| formula | symmetry | case | functional | remark | result |
|---|---|---|---|---|---|
| HfZrO4 (hafnium zirconate) | #7 | Ga on the Hf site, net spin moment: 0 μB for charge -1, 1 μB for charge -2 | r2SCAN + one-dimensional multiphonon theory with HSE06 coupling | one charge is never the lowest (negative U); one charge would lose its carrier to a band; from an extrapolated curve; such values missed their lab check badly, and real capture can be far faster | direct multiphonon electron capture cross-section at 300 K, charge state -1 9.2e-23 cm² |
| hydrogenated amorphous SiCN with 39 atomic percent hydrogen (simulated as Si36N22C28H54) | - | one He atom, one amorphous cell, at the diffusion path's bottleneck, nearest atom 1.88 Å from its center in the gas-free matrix, minimum penetrant–matrix distance He–H 2.17 Å | r2SCAN+rVV10 | not checked against measurements; the glass is a bond-switching model | permeation energy barrier ΔE_perm (top of the easiest pathway through the glass, with the free gas as zero) 0.12 eV; activation energy for diffusion, from the most stable site to the top of the easiest path through the glass 0.15 eV; ZPVE contribution to the permeation energy barrier 0.03 eV |
| zinc-blende SiGe | #216 | missing Si atom, an ordered alloy, charge -3, spin 1/2, about C2v symmetry, nucleus: Si with 4 Ge at 2.40 Å, 6.23 Å from the atom with the most spin, mean of 4 alike | PBEsol on HSE06 geometries | - | Voronoi spin population of the atom 0.009 electrons |
| clean Ru(0001) surface | - | reaction [C4H11O3P]* + Ru(dmbd)(CO)3 → [C4H11O3P]Ru(dmbd)(CO)2* + CO (Ru(dmbd)(CO)3 = tricarbonyl(2,3-dimethylbutadiene)ruthenium) at a full inhibitor layer of butylphosphonic acid (bound by BuPO3H2 → PC4H10O3* + ½ H2; 5.7 per nm²), less one molecule per cell,, 1.57 nm² periodic slab model | rev-vdW-DF2//r2SCAN+rVV10 | not checked against measurements; a spectator ligand has slipped on or left its metal; the reference layer relaxed to a lower form | reaction energy from the separated reactants to the adsorbed products 2.59 eV; reaction energy from the separated reactants to the separated products 2.53 eV |
| δ′-Al3Li | - | (110) surface orientation, in-plane transport direction orthogonal to [001], no grain boundaries, purely diffuse surface scattering | r2SCAN + a Boltzmann size-effect model | not checked against measurements; its bulk resistivity comes from a calculation that missed its lab check | film resistivity ρ at t = 5 nm, T = 295 K 11.6 μΩ cm; film resistivity ρ at t = 10 nm, T = 295 K 8.43 μΩ cm; film resistivity ρ at t = 20 nm, T = 295 K 6.55 μΩ cm |
| amorphous 5:1:6 indium-gallium-zinc oxide | - | Zn atom (bonded to 4 O at 1.92 to 2.10 Å), quenched structure 4, no defects | HSE06 on r2SCAN geometries | such values missed their lab check; a learned potential made the glass | nuclear quadrupole coupling constant C_Q of ⁶⁷Zn 26.9 MHz |
| MgCp2 adsorbed on a free monolayer of WSe2 | - | coverage 0.66 per nm², intact | rev-vdW-DF2//r2SCAN+rVV10 | not checked against measurements | ΔE_ads (negative means binding) -0.46 eV |
| amorphous 3:1:2 indium-gallium-zinc oxide | - | Ga atom (with a share of the trapped electrons; neighbours O at 1.88, 1.94 and 2.00 Å; nearest metal Zn at 2.42 Å; 4.23 Å from the defect) at interstitial H (charge -1; as a hydroxyl; nearest metals Zn at 2.4 Å, Zn at 2.4 Å, Zn at 2.5 Å, In at 2.8 Å and In at 2.9 Å) | HSE06 ΔSCF on r2SCAN geometries | not checked against measurements; a learned potential made the glass; metals trap two of the electrons, and in HSE06 such forms are almost never as stable as charge +1; without the cell's charged background, about 0.2 eV higher per unit of positive charge | Ga 2p core-level binding energy shift relative to the Ga average in the defect-free film -0.57 eV |
| ZnInGaO4 (IGZO) | #160 | Ta on the In site, ordered cell, q = +2, no phonon-electron scattering, n_def = 1e20 cm⁻³, isotropic average | HSE06 (partly with r2SCAN force constants) + T-matrix and Boltzmann transport | the same calculation in r2SCAN missed its lab check on dopants that give free carriers; the real, disordered material conducts heat much less well | lattice thermal conductivity κL at 300 K in the mass-only approximation for defect scattering 23.5 W/m·K |
| initially bare W(110), after adsorbing 7.1 Cl per nm² | - | reaction 1/2 Cl2(g) → Cl(surface), 0.85 nm² cell | r2SCAN+rVV10 | this method missed its lab check | mean differential reaction energy over the range from zero to this coverage -2.93 eV; mean ΔE_rxn from 4.7 nm⁻² up to this coverage -2.65 eV |
| amorphous 1:3:6 indium-gallium-zinc oxide | - | O atom (bonded to 2 Ga and 1 Zn at 1.83 to 1.96 Å), quenched structure 1, no defects | HSE06 on r2SCAN geometries | such values missed their lab check; a learned potential made the glass | ¹⁷O quadrupolar coupling constant C_Q 6.29 MHz |
| Si4O5N2/Si(001) | - | Si dangling bond (backed by three Si, a model of the Pb1 centre) with added O near the interface, d_int = 1.1 Å (in Si, from interface #2) | HISS | one site in one model; the site was built around H, so may be tight; a lower structure may be missing; the passivant also bonds to other atoms; not checked against measurements | passivation reaction energy referenced to molecular O2 (EF at Si mid-gap, negative = exothermic) -2.64 eV; passivation reaction energy (negative if exothermic) from H2O, releasing H2 (Fermi level at mid-gap of Si) 0.12 eV |
| SiGe etching by aqueous HF2⁻ plus NH4⁺ (cluster Ge(SiH3)(OH)2-SiH3, Ge-Si bond broken) | - | 3 more waters included explicitly, 1 mol dm⁻³ etchant with its components already associated, proceeds associatively | LC-ωPBE-D3(BJ)/SMD//B3LYP-D4 | this method missed its lab check; the change with temperature is unreliable; ωB97M-V's barriers for Ge and SiGe are far above those from measured etch rates | log10 of the reaction rate per bond in 1/s from the Eyring equation at 80 °C with the preassociated etchant complex at 1 M -10.6 |
| an isolated pair of neutral Be and Ba atoms | - | lowest electronic state found, spin-unrestricted | scalar-relativistic MP2 | unlike r2SCAN's | number of spin-up minus spin-down electrons with the atoms 0.15 Å apart 0.00; number of spin-up minus spin-down electrons with the atoms 0.3 Å apart 0.00 |
| β-Si3N4 | P63/m | Mg on Si's site, neutral, 2 unpaired electrons, averaged over directions | r2SCAN + T-matrix and Boltzmann transport | this method missed its lab check; leaves out scattering by the defect's spin or reorientation; this method makes the pure crystal's conductivity far too high; a defect's relative effect may be much too large; the force constants are rough; sensitive to a small gap between the defect's levels | defect concentration at which κ_latt(300 K) is 10% below its defect-free value 3.8e+18 cm^-3; defect concentration at which κ_latt(300 K) is 50% below its defect-free value 5e+19 cm^-3 |
| polar orthorhombic (Pca21) Hf0.5Zr0.5O2 with Ce on 6.25% of the cation sites | - | (111) film at +2% biaxial strain, one quasi-random Hf15Zr15Ce2O64 cell, single domain, axis 1 the long one and 3 along the polarization as counted from fluorite | DFT (PBEsol) | not checked against measurements | piezoelectric tensor element e33 -1.44 C/m²; piezoelectric tensor element e31 -2.31 C/m²; piezoelectric tensor element e32 -1.79 C/m²; piezoelectric tensor element e15 -0.36 C/m²; piezoelectric tensor element e24 0.74 C/m² |